DFT results

* monoclinic Ga6PSbSe4 (space group C2/m), lattice parameters set to Ga6SbPTe4 values: PBE mean distance to the nearest neighbour 2.662 Å, mean distance from the Se site to its 6 nearest neighbours 2.953 Å
* monoclinic HfSe8TiZr2 (space group P2/m), +1% (100) biaxial strain: r2SCAN+D3(BJ) volume 25 Å³ per atom
* hexagonal LaSi2Zn3 (space group P6/mmm): PET-OMAD-S (machine-learned potential) (remark: without LO-TO splitting) top optical phonon 310 cm⁻¹
* cubic AsTa (space group Fm-3m): PBEsol energy of formation 0.0 eV per atom